{"formula": "WCo2Al", "sg": "P4/mmm", "xc": "PW91", "remark": "doubtful: it includes the strain energy of another functional's geometry", "formation energy [eV atom⁻¹]": -0.12}
{"formula": "Ga2AlInN2As2", "sg": "P3m1", "case": "2 + 2 superlattice", "xc": "PET-OMat-S (machine-learned potential)", "volume [Å^3/atom]": 18.3}
{"formula": "AlGa₃Sb₂As₂", "sg": "Pmm2", "case": "superlattice period 2 + 2", "xc": "r2SCAN", "conduction-band effective mass [mₑ]": 0.05}
{"formula": "WS₂", "case": "sheet, two monolayers in the same orientation, sulfur above tungsten", "xc": "PBE+D3(BJ)", "length of lattice vector a [Å]": 3.158, "mean NN distance [Å]": 2.409, "distance between the outermost atomic planes [Å]": 9.219, "distance between the centres of the two layers [Å]": 6.068}
{"formula": "GaInYScN₄", "sg": "R3m", "case": "superlattice period 1 + 1", "xc": "PBEsol", "volume [Å^3/atom]": 11.8}
{"formula": "Hg₂MgSe₃", "sg": "C2", "xc": "MACE-MPA-0 (machine-learned potential)", "remark": "doubtful: it relaxed to a cell whose proportions differ from the given one's by over 8%", "bulk modulus [GPa]": 17}
{"formula": "AsSbSe₂Te", "case": "sheet, bilayer, 0° twist, Se atop Se", "xc": "HSE03", "calculated direct band gap [eV]": 0.829}
{"formula": "GaAlIn₂O₆", "sg": "R3", "case": "superlattice period 1 + 1", "xc": "SevenNet-l3i5 (machine-learned potential)", "formation energy [eV atom⁻¹]": -1.95}
{"formula": "ZnSrF₄", "sg": "P4/mmm", "xc": "PBEsol+D3(BJ)", "remark": "doubtful", "harmonic average of the effective mass of holes over crystal directions [mₑ]": 1.786}
{"formula": "ordered GaTe₀.₅Se₀.₅", "case": "sheet, two monolayers in the same orientation, tellurium above gallium", "xc": "r2SCAN+D3(BJ)", "remark": "doubtful", "CBM depth below vacuum [eV]": 4.38}
{"formula": "ZrS₂", "case": "sheet, bilayer, 180° twist, S on top of S", "xc": "HSE06", "E_vac − E_VBM [eV]": 7.04}
{"formula": "ZrSeTe", "case": "sheet, two layers, parallel, Se over Te", "xc": "PBEsol", "work function Φ [eV]": 4.99}
{"formula": "CdHgS2", "sg": "P3m1", "xc": "PBE", "calculated E_gap [eV]": 0.28}
{"formula": "MnCoP4", "sg": "P2/m", "xc": "SCAN", "mean density of states in a window of roughly ±0.4 eV centred on EF [states/eV per atom]": 0.161, "spin polarization near EF [%]": -40.31, "highest spin magnetic moment among all atomic sites [Bohr magnetons]": 0.670}
{"formula": "AlScO₃", "sg": "Pm3̄m", "xc": "HSEsol", "calculated E_gap [eV]": 2.83}
{"formula": "Bi2Te2Se", "case": "sheet, two layers, parallel, Te over Te", "xc": "rSCAN", "E_vac − E_VBM [eV]": 5.40}